Calculated properties

We ran HSE06 + spin-orbit coupling on In0.9375Ga0.0625As0.9375Sb0.0625/In0.875Al0.125As0.75Sb0.25 on InAs(001) and found that its Ec(second layer) - Ec(first layer) is 0.230 eV, its Ev(first layer) - Ev(second layer) is -0.154 eV, its calculated band gap of the first layer is 0.202 eV and its calculated band gap of the second layer is 0.277 eV.
When the In0.3125Al0.375Ga0.3125As–InAs1−xPx (x = 0.8125) heterointerface, (110) orientation, at the in-plane lattice constant of InP is calculated with HSE06 + spin-orbit coupling, the Ec(second layer) - Ec(first layer) is -0.107 eV, the Ev(first layer) - Ev(second layer) is 0.176 eV, the calculated band gap of the first layer is 1.11 eV and the calculated band gap of the second layer is 1.18 eV.
We ran HSE06 + spin-orbit coupling on AlSb/InP on InAs0.6875P0.3125(001) and found that its Ec(second layer) - Ec(first layer) is -0.811 eV, its Ev(first layer) - Ev(second layer) is 0.622 eV, its calculated band gap of the first layer is 1.32 eV and its calculated band gap of the second layer is 1.13 eV.
When the AlAs1−xPx (x = 0.25)–Ge heterointerface, (110) orientation, at the in-plane lattice constant of GaAs is calculated with HSE06 + spin-orbit coupling (remark: this method failed a lab check: barrier for electrons), the Ec(second layer) - Ec(first layer) is 0.0702 eV.